First-principles data

Crystal & Symmetry & Case & Method & LTC in the direction of easiest heat flow at 60 K from the phonon Boltzmann equation at the r2SCAN level [W/(m·K)] & r2SCAN-BTE orientationally averaged lattice thermal conductivity at 60 K in the isotopically pure limit [W/(m·K)] & Proportion of heat-carrying phonon scattering due to four-phonon interactions in an r2SCAN BTE calculation at 60 K [%] & Phonon mean free path at which the normalized cumulative κ$_{L}$ reaches 0.5 (BTE with r2SCAN, T = 60 K) [nm] & Lattice thermal conductivity along the a axis at 60 K from the Boltzmann transport equation with r2SCAN [W/(m·K)] & Lattice thermal cond. κ$_{latt}$ ∥ b (T = 60 K, r2SCAN, Boltzmann eq.) [W/(m·K)] \\
\hline
LaSiTe$_{3}$ & P2$_{1}$/c & temperature: 60 & r²SCAN & 4.88 & 4.26 & 1.4 & 172.2 & 3.86 & 4.88 \\